First-principles data

Compound	Symmetry	System	Functional	Energy of formation [eV]
Ti₂InN₃	P-3m1, No. 164	In_Ti⁰, 24-atom simulation cell, with respect to the elemental phases	PBEsol	5.52